Simulation summary

Task: estimate the DFT (r2SCAN) result for the 121Sb Mössbauer spectrum of Pd4PtSb2 (palladium platinum antimonide) (space group P4/mmm).
Answer: mean isomer shift δ with respect to InSb 1.39 mm/s

Task: estimate the DFT (r2SCAN) result for the Sc-Cu-In compound Sc3Cu2In (space group P4/mmm) (remark: metallic, and in good metals electrons carry most of the heat).
Answer: B/G ratio 2.09, longitudinal acoustic velocity 5.07 km/s, speed of sound (transverse waves) 2.74 km/s, average elastic wave velocity v_m 3.06 km/s, Debye temperature θ_D 342 K and minimum phonon thermal conductivity 0.83 W/(m·K)

Task: estimate the DFT (r2SCAN) result for the Ru-Rh-Pt compound Ru4RhPt (space group C2/m).
Answer: maximum ρλ over the transport axes 7.22 ×10⁻¹⁶ Ω m²

Task: estimate the DFT (r2SCAN) result for Pr2Pt3Si5 (praseodymium platinum silicide) (space group Ibam).
Answer: ΔE_f -1.0 eV per atom

Q: What does r2SCAN+U give for CaCrP2O8 (space group C2/m)?
A: The electron DOS mass m_de is 1.6 m₀, the effective density of states at the conduction band edge at 300 K is 4.9e+19 per cm³, the energy offset of the next same-spin conduction band is 2.89 eV, the energy separation to the opposite-spin conduction band minimum is 2.35 eV, the m_h is 4.8 m₀ and the hole density-of-states effective mass is 7.1 m₀.

Task: estimate the DFT (r2SCAN) result for the Ba-Pt-Cu compound Ba2Pt5Cu5 (space group Pmmm).
Answer: R at λ = 450 nm 56 %, R at λ = 550 nm 58 %, R at λ = 633 nm 59 % and R at λ = 650 nm 58 %

Task: estimate the r2SCAN+rVV10 result for BaLaAgTe3 (barium lanthanum silver telluride) (space group P2_1/m).
Answer: conduction-band effective mass 0.51 m₀

Q: What does r2SCAN+rVV10 give for C10H9FN2O4 (space group P-1)?
A: The splitting of the top two valence bands is 0.01 eV.

Task: estimate the r2SCAN+rVV10 result for C14H10Cl2Cu2N4 (space group P2_1/c).
Answer: hole effective mass along [001] 17 m₀

Q: What does r2SCAN+rVV10 give for Cs2PaI6 (cesium protactinium iodide) (space group Fm-3m)?
A: The I 5p-band center vs. VBM (occupied states) is -2.72 eV.

Task: estimate the r2SCAN+SOC result for CuMg30AlO32 (copper magnesium aluminum oxide) (space group P4/mmm).
Answer: valence-band spin splitting 0.00 meV, valence-band spin-splitting constant 0.00 eV Å, conduction band spin-splitting energy 0.00 meV and conduction band spin splitting parameter α_c 0.00 eV Å

Q: What does DFT (r2SCAN) give for the V-Mo-Rh compound VMo3Rh6 (space group P2_1/m)?
A: The average QTAIM charge of V is 1.07 e, the average QTAIM charge of Mo is 0.77 e and the average QTAIM charge of Rh is -0.56 e.

Task: estimate the DFT (r2SCAN) result for PtGeAs (space group P2_1/c).
Answer: N(E_F) with SOC 0.003 per eV per atom

Q: What does DFT (r2SCAN) give for GaCaSiH (space group P3m1)?
A: The conduction-band effective mass is 0.28 m₀.

Q: What does DFT (r2SCAN) give for BaPr2Sc2O7 (barium praseodymium scandium oxide) (space group P4_2/mnm)?
A: The mean atoms-in-molecules (AIM) basin volume for Ba is 22.7 Å³, the mean atoms-in-molecules (AIM) basin volume for Pr is 17.5 Å³, the mean atoms-in-molecules (AIM) basin volume for Sc is 8.1 Å³ and the mean atoms-in-molecules (AIM) basin volume for O is 14.2 Å³.

Q: What does DFT (r2SCAN) give for Y2ZnRhO6 (yttrium zinc rhodium oxide) (space group P2_1/c)?
A: The volume is 11 Å³ per atom.